| Crystal | Symmetry | Functional | Energy of formation [eV/atom] | experiment |
|---|---|---|---|---|
| orthorhombic Ba₂In₂Se₅ | Pbca, no. 61 | r²SCAN | -1.52 | - |
| orthorhombic Th₂S₃ (thorium sesquisulfide) | Pnma, no. 62 | RPBE | -1.87 | formation enthalpy = -258.6 kcal/mol (298 K, solution calorimetry) |
| cubic hafnium(IV) nitride | I4̄3d, no. 220 | vdW-DF-cx | -1.80 | - |
| monoclinic Pb₂O₃ (lead sesquioxide) | P2₁/c, no. 14 | rVV10 | -1.12 | formation enthalpy = -491.7 kJ/mol, or -1.019 eV/atom (298 K) |
| Ba2YGaTe5 | Cmc21 | vdW-DF3-opt2 | -1.34 | - |
| Pd2HfGa | Fm-3m | r2SCAN+D4 | -0.74 | - |
| cubanite (CuFe₂S₃) | - | vdW-DF-cx | -0.39 | - |
| Gd(NO3)(OH)2 | P21 | HSE06+D3 | -1.57 | - |